Calculated properties

When the reaction In* + 3 F* + NH3(g) → In vacancy + InF3(NH3)(g) at a top In atom (originally bonded to 3 O and 3 F) on F-covered bixbyite In2O3(111) with 3.4 F atoms per nm² (periodic surface cell, 1.78 nm² in area) is calculated with ωB97M-V//r²SCAN+rVV10 (remark: not checked against measurements), the energy of the overall reaction per atom removed is 5.16 eV. When the reaction Ga* + 3 F* + 3 Sn(acac)2(g) → Ga vacancy + Ga(acac)3(g) + 3 SnF(acac)(g) at a top Ga atom (originally bonded to 3 F and 2 O) on fluorinated beta-Ga2O3(010), 11.6 F/nm² (periodic surface cell, 1.37 nm² in area) is calculated with rev-vdW-DF2//r²SCAN+rVV10 (remark: r2SCAN+rVV10 missed its lab check on which materials etch; the surface is metastable, as it has a lower form), the energy of the overall reaction per atom removed is 2.30 eV.